The (10-10) surface of trigonal Li3YBi2 in #164 (16.1 Å thick) was studied in DFT-PBEsol, where its computed bandgap equals 0.00 eV. Within DFT-PBE, tetragonal CaNi2O4 in #88 is found to have a magnetization M of 0.29 Bohr magnetons per atom. Within DFT-PBEsol, the (1 0 0) surface of monoclinic Ta2TiC3 in #12 (6.6 Å thick) is found to have a γ_surf of 1.87 J/m². Within DFT (r2SCAN), a Cd dopant on an In site in a sheet of InGaSe2 (1 out of 9) (remark: doubtful) is found to have a VBM depth below vacuum of 6.19 eV. cubic ZnCd3S4 in #215 was studied in DFT-PBEsol, where its mixing energy relative to CdS and ZnS in the F-43m structure equals 9.507 meV/atom. A freestanding sheet of monoclinic WMoTe4 in #8 (4 monolayers) was studied in r2SCAN+D3(BJ), where its cleavage energy E_cl equals 0.44 J/m². trigonal RhRu2 in #164 was studied in DFT (LDA), where its computed bandgap equals 0.00 eV. Within DFT-PBE, the (11-20) surface of In2AlAsSb2 in P3m1 (9.0 Å film) is found to have a computed bandgap of 0.89 eV. A neutral Si vacancy (site 2 of 2) in SnGeSi2O8 in Cmm2 (24-atom cell) was studied in DFT-PBEsol (remark: doubtful: the moment doesn't fit the electron count, so bands are partly filled on this k-mesh), where its total spin magnetic moment of the cell equals 3.876 Bohr magnetons and its maximum local spin moment equals 0.473 Bohr magnetons. Within DFT-PBE, the (11-20) surface of Ti2NO in R-3m (4.5 Å film) (remark: doubtful: it includes the strain energy of another functional's geometry) is found to have a γ_surf of 2.27 J/m². Within MACE-MPA-0 (machine-learned potential), the (010) surface of YTaSi2 in Pmc21 (5.3 Å film) is found to have a γ_surf of 1.51 J/m². Within DFT (r2SCAN), neutral antisite Si on the Co sublattice in cubic Co3NiSi8 in #221 (supercell of 24 atoms) is found to have a density of electronic states g(E) within roughly 0.4 eV on either side of the Fermi level of 0.219 states/eV per atom.